PW6B95-D3(BJ)//ωB97X-D3(BJ) run on gas-phase reaction Si(CH3)3(NHSi(CH3)3) + cyclo[NHSiH2NHSiH2] → Si(CH3)3(cyclo[NSiH2NHSiH2]) + Si(CH3)3(NH2), second reactant: a molecular model of a silazane ring of two Si; surface modeled: silicon nitride (remark: not checked against measurements; a structure keeps a stray imaginary mode) finished: activation enthalpy at 298 K (from separated reactants, singlet path) = 138.2 kJ/mol
PBE0-D3(BJ)//ωB97X-D3(BJ) run on gas-phase protolysis Pt(CH3)2(cod) + CH3OH → Pt(CH3O)(CH3)(cod) + CH4, cod: 1,5-cyclooctadiene (remark: the same calculation in ωB97M-V missed its lab check on activation energies) finished: activation enthalpy at 298 K (from separated reactants, singlet path) = 115.5 kJ/mol
ωB97M-V//PBE0-D3(BJ) run on the gas-phase reaction Zr(iBu)Cl3 → ZrHCl3 + Me2C=CH2 (remark: not checked against measurements; the saddle lies below the separated products) finished: activation enthalpy at 298 K (one step) = 96.4 kJ/mol, Gibbs energy of activation at 298 K and 1 bar (one step) = 99 kJ/mol, Gibbs energy of activation at 500 K and 1 bar (one step) = 99 kJ/mol, Gibbs energy of activation at 700 K and 1 bar (one step) = 100 kJ/mol
ωB97M-V//ωB97X-D3(BJ) run on the gas-phase reaction MoCl5 + SiH(OSiH3)3 → Mo(Si(OSiH3)3)Cl4 + HCl, second reactant: a molecular model of a hydride; surface modeled: silica (remark: not checked against measurements; another of the model's groups binds in the highest saddle, which may lie too low) finished: activation enthalpy at 298 K (from separated reactants, doublet path) = 53.7 kJ/mol
CCSD(T)//PBE0-D3(BJ) run on gas-phase reaction WO2(OiPr)2 → WO2(OH)(OiPr) + propene (remark: not checked against measurements) finished: activation enthalpy at 298 K (one step) = 217.1 kJ/mol
ωB97M(2)//PBE0-D3(BJ) run on the gas-phase reaction Bi(NEtMe)3 + NH3 → Bi(NH2)(NEtMe)2 + HNEtMe (remark: not checked against measurements; the barrier from the reactants' complex may be much higher) finished: activation enthalpy at 298 K (one step, from separated reactants) = 61.4 kJ/mol
CCSD(T)//ωB97X-D3(BJ) run on formation of WF₅ and SiH₃F from WF₆ and SiH₃ via gas-phase abstraction (remark: the same calculation in ωB97M-V missed its lab check on activation energies; strong spin-orbit coupling is left out; its basis overbinds saddles with such heavy atoms, so the barrier is probably too low) finished: activation enthalpy at 298 K (from separated reactants, doublet path) = 35.0 kJ/mol
CCSD(T)//PBE0-D3(BJ) run on gas-phase reaction SiHMe(OEt)2 + H2O → SiHMe(OH)(OEt) + EtOH (remark: not checked against measurements; the barrier from the reactants' complex may be much higher) finished: activation enthalpy at 298 K (one step, from separated reactants) = 95.7 kJ/mol
r2SCAN-D4//ωB97X-D3(BJ) run on the gas-phase reaction MoCl5 + Si(NH2)(OSiH3)3 → Mo(NHSi(OSiH3)3)Cl4 + HCl, second reactant: a molecular model of an amino group on oxide; surface modeled: silicon oxynitride (remark: not checked against measurements) finished: activation enthalpy at 298 K (from separated reactants, doublet path) = 2.5 kJ/mol
r2SCAN-D4//PBE0-D3(BJ) run on gas-phase reaction Sc(nPr)3 → ScH(nPr)2 + propene (remark: not checked against measurements; the saddle lies below the separated products) finished: activation enthalpy at 298 K (one step) = 71.2 kJ/mol
r2SCAN-D4//ωB97X-D3(BJ) run on the gas-phase reaction C6H5NH2 + Si(OH)(OSiH3)3 → H2O + Si(OSiH3)3(NHC6H5), second reactant: a molecular model of a lone silanol; surface modeled: silica (remark: not checked against measurements) finished: activation enthalpy at 298 K (from separated reactants, singlet path) = 105.4 kJ/mol
CCSD(T)//PBE0-D3(BJ) run on gas-phase reaction InH2(nPr) → InH + C3H8 (remark: not checked against measurements) finished: activation enthalpy at 298 K (one step) = 201.0 kJ/mol
ωB97M(2)//PBE0-D3(BJ) run on gas-phase reaction Zn(C2H5)(hfac) → ZnH(hfac) + C2H4, hfac: hexafluoroacetylacetonate (remark: the same calculation in ωB97M-V missed its lab check on main-group barriers) finished: activation enthalpy at 298 K (one step) = 196.8 kJ/mol
r2SCAN-D4//ωB97X-D3(BJ) run on the gas-phase abstraction TaBr5 + CH3 → TaBr4 + CH3Br (remark: the same calculation in ωB97M-V missed its lab check on activation energies; strong spin-orbit coupling is left out) finished: activation enthalpy at 298 K (from separated reactants, doublet path) = 11.1 kJ/mol
PW6B95-D3(BJ)//ωB97X-D3(BJ) run on formation of MoO₂Br and CH₃Br from MoO₂Br₂ and CH₃ via gas-phase abstraction (remark: the same calculation in ωB97M-V missed its lab check on activation energies; the saddle lies below the separated products) finished: activation enthalpy at 298 K (from separated reactants, doublet path) = 28.4 kJ/mol
CCSD(T)//PBE0-D3(BJ) run on gas-phase reaction GaH2Me → GaH + CH4 (remark: not checked against measurements) finished: activation enthalpy at 298 K (one step) = 260.6 kJ/mol